Computed values

We ran r²SCAN on HSE06 geometries on a beryllium-for-gallium substitution neighboring an indium-for-gallium substitution in monoclinic Ga2O3 (charge 0, spin 1/2, on the Ga site with 4 O at a mean 1.84 Å and the Ga site with 6 O at a mean 2.00 Å, about C1 symmetry, nucleus: O with 3 Ga at 1.83 to 1.95 Å, 2.96 Å from the atom with the most spin) and found that its nuclear quadrupole coupling constant of ¹⁷O is 4.86 MHz and its spin-up minus spin-down electron count in the atom's Voronoi cell is 0.027 electrons. When a vanadium-for-germanium substitution in tetragonal GeO2 (charge -1, spin 1, about D2h symmetry, nucleus: O with 3 Ge at 1.86 to 1.93 Å, 3.46 Å from the atom with the most spin, mean of 4 alike) is calculated with r²SCAN on HSE06 geometries, the nuclear quadrupole coupling constant of ¹⁷O is 7.78 MHz and the spin-up minus spin-down electron count in the atom's Voronoi cell is 0.003 electrons. When an oxygen-for-phosphorus substitution neighboring a sulfur-for-phosphorus substitution in zinc-blende GaP (F-43m) (charge +1, spin 1/2, about Cs symmetry, nucleus: O with 3 Ga at 2.00 to 2.01 Å, part of the defect, 2.84 Å from the atom with the most spin) is calculated with r²SCAN on HSE06 geometries (remark: this charge is never the stable one), the nuclear quadrupole coupling constant of ¹⁷O is 6.23 MHz and the spin-up minus spin-down electron count in the atom's Voronoi cell is 0.101 electrons. We ran PBEsol on HSE06 geometries on Nb on Hf's site in monoclinic HfO2 (P21/c) (charge 0, spin 1/2, about C1 symmetry, nucleus: O with 1 Nb at 2.00 Å and 2 Hf at 2.07 to 2.13 Å, 2.0 Å from the atom with the most spin) (remark: the sign means little, as η is near 1) and found that its nuclear quadrupole coupling constant of ¹⁷O is 1.38 MHz. We ran r²SCAN on HSE06 geometries on Ga on Zr's site next to Hf on Zr's site in monoclinic ZrO2 (P21/c) (charge 0, spin 1/2, about C1 symmetry, nucleus: O with 3 Zr at 2.05 to 2.21 Å, 2.72 Å from the atom with the most spin) (remark: a lower, rearranged state exists; the sign means little, as η is near 1) and found that its nuclear quadrupole coupling constant of ¹⁷O is -1.38 MHz. When a gallium-for-magnesium substitution neighboring a scandium-for-magnesium substitution in MgO (Fm-3m) (charge -1, spin 1/2, about C2v symmetry, nucleus: O with 4 Mg at 1.89 to 2.14 Å and 1 Sc at 2.15 Å, 2.15 Å from the atom with the most spin, mean of 2 alike) is calculated with r²SCAN on HSE06 geometries, the nuclear quadrupole coupling constant of ¹⁷O is 1.90 MHz and the spin-up minus spin-down electron count in the atom's Voronoi cell is 0.033 electrons. When N on O's site next to S on O's site in α-quartz SiO2 (P3221) (charge 0, spin 1/2, about C1 symmetry, nucleus: O with 2 Si at 1.61 to 1.62 Å, 2.62 Å from the atom with the most spin) is calculated with r²SCAN on HSE06 geometries, the nuclear quadrupole coupling constant of ¹⁷O is -4.77 MHz and the spin-up minus spin-down electron count in the atom's Voronoi cell is 0.041 electrons. We ran DD-PBE0 on HSE06 geometries on a titanium-for-hafnium substitution neighboring a missing oxygen atom in hafnon (HfSiO4) (charge -1, spin 1/2, about Cs symmetry, nucleus: O with 1 Si at 1.64 Å, 1 Hf at 2.09 Å and 1 Ti at 2.21 Å, 2.21 Å from the atom with the most spin) (remark: the sign means little, as η is near 1) and found that its nuclear quadrupole coupling constant of ¹⁷O is -3.35 MHz. We ran DD-PBE0 on HSE06 geometries on a lanthanum-for-zirconium substitution neighboring a tantalum-for-hafnium substitution in HfZrO4 (Pc) (polar orthorhombic phase, Hf and Zr in alternate (001) planes, charge -1, spin 1/2, about C1 symmetry, nucleus: O with 1 Ta at 2.14 Å, 2 Zr at 2.14 to 2.29 Å and 1 Hf at 2.20 Å, 2.14 Å from the atom with the most spin) (remark: the sign means little, as η is near 1) and found that its nuclear quadrupole coupling constant of ¹⁷O is -1.05 MHz. We ran HSE06 hybrid DFT on a mercury-for-aluminum substitution in sapphire (Al2O3) (charge 0, spin 1/2, about C1 symmetry, nucleus: O with 3 Al at 1.82 to 1.94 Å and 1 Hg at 2.08 Å, 3.0 Å from the atom with the most spin) (remark: the sign means little, as η is near 1) and found that its nuclear quadrupole coupling constant of ¹⁷O is -2.87 MHz and its asymmetry parameter of the electric-field-gradient (EFG) tensor is 0.97. When a fluorine-for-oxygen substitution neighboring a fluorine-for-oxygen substitution in rutile TiO2 (P4_2/mnm) (charge 0, spin 1, about C2 symmetry, nucleus: O with 3 Ti at 1.86 to 2.03 Å, 2.03 Å from the atom with the most spin, mean of 2 alike) is calculated with HSE06 hybrid DFT (remark: the sign means little, as η is near 1), the nuclear quadrupole coupling constant of ¹⁷O is -1.25 MHz and the asymmetry parameter of the electric-field-gradient (EFG) tensor is 0.99. We ran r²SCAN on HSE06 geometries on a fluorine-for-oxygen substitution neighboring an yttrium-for-zirconium substitution in zircon (ZrSiO4) (charge +1, spin 1/2, about C1 symmetry, nucleus: O with 1 Si at 1.66 Å and 2 Zr at 2.23 to 2.28 Å, 2.44 Å from the atom with the most spin) (remark: the sign means little, as η is near 1) and found that its nuclear quadrupole coupling constant of ¹⁷O is 3.43 MHz. When a cobalt-for-silicon substitution in sinoite (Si2N2O) (charge -1, spin 2, about C1 symmetry, nucleus: O with 1 Si at 1.59 Å and 1 Co at 1.79 Å, 1.79 Å from the atom with the most spin) is calculated with r²SCAN on HSE06 geometries, the nuclear quadrupole coupling constant of ¹⁷O is -2.91 MHz and the spin-up minus spin-down electron count in the atom's Voronoi cell is 0.208 electrons. We ran PBEsol on HSE06 geometries on a tungsten-for-indium substitution neighboring a missing gallium atom in InGaZnO4 (P2/m) (Ga and Zn ordered in rows, charge -1, spin 1/2, on the In site with 6 O at a mean 2.19 Å, about C1 symmetry, nucleus: O with 1 W at 2.00 Å, 1 Ga at 2.09 Å and 2 In at 2.27 to 2.31 Å, 2.0 Å from the atom with the most spin) (remark: sensitive to the k-mesh; the sign means little, as η is near 1) and found that its nuclear quadrupole coupling constant of ¹⁷O is 1.03 MHz. When a bismuth-for-indium substitution in bixbyite In2O3 (charge +1, spin 1/2, on the In site with 6 O at a mean 2.19 Å, about C2 symmetry, nucleus: O with 3 In at 2.17 to 2.26 Å and 1 Bi at 2.23 Å, 2.23 Å from the atom with the most spin, mean of 2 alike) is calculated with HSE06 hybrid DFT (remark: the sign means little, as η is near 1), the nuclear quadrupole coupling constant of ¹⁷O is -2.51 MHz and the asymmetry parameter of the electric-field-gradient (EFG) tensor is 0.96. When a germanium-for-yttrium substitution neighboring a hafnium-for-yttrium substitution in bixbyite Y2O3 (charge -1, spin 1/2, on the Y site with 6 O at a mean 2.28 Å and the Y site with 6 O at a mean 2.28 Å, about C1 symmetry, nucleus: O with 3 Y at 2.14 to 2.21 Å, 3.39 Å from the atom with the most spin) is calculated with r²SCAN on HSE06 geometries (remark: the sign means little, as η is near 1), the nuclear quadrupole coupling constant of ¹⁷O is 1.40 MHz. We ran r²SCAN on HSE06 geometries on an aluminum-for-lanthanum substitution neighboring a germanium-for-lanthanum substitution in hexagonal La2O3 (charge 0, spin 1/2, about C1 symmetry, nucleus: O with 5 La at 2.43 to 2.80 Å, 3.11 Å from the atom with the most spin, mean of 2 alike) (remark: this charge is never the stable one) and found that its nuclear quadrupole coupling constant of ¹⁷O is 0.97 MHz and its spin-up minus spin-down electron count in the atom's Voronoi cell is 0.038 electrons. When an osmium-for-titanium substitution in tetragonal SrTiO3 (I4/mcm) (charge +3, spin 1/2, about C1 symmetry, nucleus: O with 1 Os at 1.87 Å, 1 Ti at 2.16 Å and 2 Sr at 2.81 to 2.82 Å, 1.87 Å from the atom with the most spin, mean of 2 alike) is calculated with DD-PBE0 on HSE06 geometries (remark: some of the distortion may be the host's own; the sign means little, as η is near 1), the nuclear quadrupole coupling constant of ¹⁷O is 3.35 MHz.